First-principles data

| Formula | Symmetry | Functional | Remark | Bulk modulus B_0 [GPa] |
|---|---|---|---|---|
| MoNbS2Se2 | Cm | rVV10 | - | 53 |
| CdLiCsO2 | P-1 | PBEsol | doubtful: it relaxed to a cell whose proportions differ from the given one's by over 8% | 48 |
| SnTiPb2O6 | P4/mmm | PBEsol+U | - | 177 |
| LaPd4Sn2 | P42/mnm | PBEsol | - | 126 |
| Zn2Cd3SeTe4 | R3m | PBEsol | - | 46 |
| CuTe2Se2 | C2/c | PBEsol | - | 24 |
| Zn4Pd5Ta | P4/mmm | PBEsol | - | 178 |
| BiSn2Pd9 | P4/mmm | PBEsol | - | 169 |
| Ti2ZrHfMg4O12 | R3 | SevenNet-0+D3(BJ) (machine-learned potential) | - | 165 |
| CoCu3Al | I4mm | SevenNet-0 (machine-learned potential) | doubtful: it relaxed to a cell whose proportions differ from the given one's by over 8% | 148 |
| Ru2ZrHfLa4As4O4 | I-42m | MACE-MPA-0 (machine-learned potential) | - | 100 |
| PdNi4Fe3 | Cmmm | PET-OMat-S (machine-learned potential) | - | 160 |